First-principles data

CuRu3 in #221 by PBEsol -> enthalpy of mixing ΔH_mix with respect to pure Fm-3m copper and Fm-3m ruthenium 303.1 meV per atom, Poisson's ratio (Voigt–Reuss–Hill average) 0.321, polycrystalline longitudinal elastic wave velocity v_l 6.118 km/s, aggregate shear-wave velocity V_S 3.143 km/s, Θ_D (elastic) 445.3 K
YBr in P-3m1, sheet, 1 layer by r²SCAN+SOC -> electronic density of states near the Fermi level (within about 0.2 eV) 1.378 states/eV per atom
Hg5Se2Te3 in R3m by PET-MAD-S 1.6 (machine-learned potential) -> mean atomic volume 33.2 Å3/atom
Ge2MgY2 in #127, neutral magnesium vacancy, 30-atom cell by PBE -> electronic density of states near the Fermi level (within about 0.4 eV) 0.394 states/eV per atom
CdMgSe2 in #122, (110)-oriented surface, 4.2 Å film by PBE0@PBE -> calculated bandgap 4.03 eV
CrW3 in #225 by PBE -> ΔH_f 0.06 eV per atom
AsBaFZn in #129 by PBEsol -> calculated bandgap 0.21 eV
Ga2SSeTe in #9 by B3LYP -> calculated bandgap 2.23 eV
CuAl2-type NiZr2, (101)-oriented surface, 4.1 Å film by PBE -> work function Φ 3.56 eV
HfSe6Sn2 in #12, neutral interstitial selenium, 27-atom cell, from the pure elements by PBE+D3(BJ) -> formation enthalpy 0.92 eV
O7PSc3 in #160, fluorine on the oxygen site (4-fold site), 14.3% F by PBE -> calculated largest spacing between adjacent energy levels near the Fermi level 3.734 eV, calculated energy of the lowest unoccupied state relative to the highest occupied state 0.137 eV
CGeSi2 in #122 by PBE -> calculated bandgap 0.47 eV